First-principles data

InGe₂TaO₈ (space group #119) by r2SCAN meta-GGA -> temperature coefficient of the valence band edge at 300 K (fixed lattice) 0.46 meV/K, zero-point renormalization of the valence band maximum at fixed lattice parameters 315 meV, VBM renormalization at 300 K without thermal expansion 392 meV